Simulation summary

DFT-r2SCAN run on CoP2 (P21/c), self-trapped hole (remark: no self-trapped carrier was found) finished: polaron binding energy = 0.00 eV
r2SCAN+rVV10 run on MgZnSn2As4 (I-4), self-trapped hole (remark: no self-trapped carrier was found) finished: polaron binding energy = 0.00 eV
DFT-r2SCAN run on Al4B6O15 (R3, rhombohedral), self-trapped hole (STH) finished: polaron binding energy = 0.89 eV, E_t − E_v = 2.21 eV, distortion energy E_dist = 1.32 eV
DFT-r2SCAN run on Sc2SeS2 (Immm, orthorhombic), small electron polaron (remark: no self-trapped carrier was found) finished: polaron binding energy = 0.00 eV
DFT-r2SCAN run on CaGa2As2 (P63/mmc), self-trapped hole (remark: no self-trapped carrier was found) finished: polaron binding energy = 0.00 eV
DFT-r2SCAN run on Sr6Y2Ga4O15 (C2, monoclinic), self-trapped hole (STH) finished: polaron binding energy = 1.14 eV, E_t − E_v = 2.52 eV, distortion energy E_dist = 1.38 eV
DFT-r2SCAN run on alpha-Ga4GeO8 (C2/m), self-trapped hole finished: polaron binding energy = 0.68 eV, E_t − E_v = 1.83 eV, distortion energy E_dist = 1.15 eV, migration barrier = 0.12 eV
DFT-r2SCAN run on AgIn(SO4)2 (C2/m, monoclinic), self-trapped hole (STH) finished: polaron binding energy = 0.89 eV, E_t − E_v = 1.85 eV, distortion energy E_dist = 0.96 eV, migration barrier = 0.31 eV